According to HSE, CdMgS2 [Cm, #8] has a shortest interatomic distance of 2.444 Å. According to MACE-MPA-0 (machine-learned potential), the (11-20) surface of NO2Ti6 [P-31m, #162] (7.7 Å thin film) has a surface formation energy of 2.22 J/m².